First-principles data

| Compound | Symmetry | System | Method | Remark | ω_max(Γ) [1/cm] |
|---|---|---|---|---|---|
| GeTe | - | ultrathin sheet, biaxial strain ε∥ = +2% | r²SCAN | without LO-TO splitting | 199 |
| Hg2SeTe | P3m1 | +3% [11-20] uniaxial strain, lateral dimensions fixed | SevenNet-0 (machine-learned potential) | without LO-TO splitting | 139 |